DFT results

CoF4Mn (Cmm2), +1.6% uniaxial strain along [010], other dimensions held by MACE-MPA-0 (machine-learned potential) → ΔE vs. the undeformed cell 1.558 meV/atom, uniaxial stress σ (positive in tension) 2.310 GPa
C6HfSi5 (P3m1) by GGA-PBEsol → volume 11 Å^3/atom
GeSiTi2 (Pmmm), +1.5% shear strain between [010] and [001] by WC → density of states within about 0.2 eV of the Fermi energy 0.571 states/eV per atom
NaSn2 (Fmmm) by GGA-PBEsol → density of states within about 0.2 eV of the Fermi energy 0.433 states/eV per atom, average Fermi velocity 9.343 10⁵ m/s, total-energy difference E − E_I4/mmm 2.07 meV/atom
AgCl2Cu (P-4m2) by GGA-PBE → directionally averaged hole effective mass (harmonic mean) 0.686 mₑ
CrS3Sb, 2D sheet, +1.2% biaxial strain in its plane by GGA-PBEsol → nearest-neighbor distance averaged over all atoms 2.397 angstrom, thickness excluding van der Waals radii 6.128 angstrom, shortest S–X distance (X in the first shell) 2.207 angstrom, d_max from S to its first coordination shell 2.633 angstrom
GeMgN2 (R3m), at 15 GPa by PET-OMAD-S (machine-learned potential) (remark: without LO-TO splitting) → highest phonon wavenumber at q = 0 (without LO–TO splitting) 879 1/cm
Ba2O6SnTi (P4/mmm), started as P4/mmm by SevenNet-l3i5+D3(BJ) (machine-learned potential) → E_form -2.7 eV per atom
MnSe (I-4m2), +2% biaxial strain in the (110) plane, other dimensions held by SCAN → max. atomic spin moment ms 4.225 μB
monoclinic Li2O3Zr, +3% biaxial strain in the (001) plane by GGA-PBE → ΔE vs. the undeformed cell 10.36 meV/atom, mean in-plane stress (negative in compression) 5.362 GPa
CoNiSi2Ti2 (Amm2), +3% biaxial strain in the (010) plane by GGA-PBEsol → density of states within about 0.4 eV of the Fermi energy 0.743 states/eV per atom, ΔE vs. the undeformed cell 23.43 meV/atom, mean in-plane stress (negative in compression) 9.343 GPa
C6Si5Sn (P3m1), +2.25% biaxial strain in the (0001) plane by PET-OMat-S (machine-learned potential) → ΔE vs. the undeformed cell 16.06 meV/atom, mean in-plane stress (negative in compression) 9.608 GPa
Ge4Ni2O14Sr3 (C2) by PBE+U → volume 14 Å^3/atom
FeMn (P4/mmm) by GGA-PBEsol (remark: doubtful) → volume 10 Å^3/atom
FeLiO4P (I-4) by RPBE (remark: doubtful: it includes the strain energy of another functional's geometry) → total-energy difference E − E_Pnma 57.41 meV/atom
NiPt (R-3m) by GGA-PBEsol → D_calc 16.21 g/cc, nearest-neighbor distance averaged over all atoms 2.603 angstrom, unit-cell edge length a 2.676 angstrom, c-axis lattice parameter 12.57 angstrom, avg. NN distance at the Ni site (12 neighbors) 2.640 angstrom
Ba2O6PbZr (P4/mmm), +1% biaxial strain in the (110) plane, other dimensions held by GGA-PBEsol (remark: doubtful) → directionally averaged hole effective mass (harmonic mean) 1.213 mₑ
In2Mg2O5 (P6_3/mmc) by HSE06@PBE → calculated bandgap energy 2.7 eV
O4TiV (P-42_1m), -2% uniaxial strain along [001] by GGA-PBEsol → average transverse strain 0.627 %
LuO6Y3 (R3) by GGA-PBE → volume 14 Å^3/atom
BGaPSb (P3m1) by PBEsol+D3(BJ) (remark: doubtful) → average electron effective mass 0.37 mₑ
NbMoCN (P3m1) by GGA-PBE (remark: without LO-TO splitting) → highest phonon wavenumber at q = 0 (without LO–TO splitting) 638 1/cm
Ni2PbRu (Fm-3m) by PET-OMat-S (machine-learned potential) → volume 15 Å^3/atom
AsBiO4 (I4_1/a), -1% biaxial strain in the (001) plane by GGA-PBE → εzz (z normal to the (001) plane) 1.108 %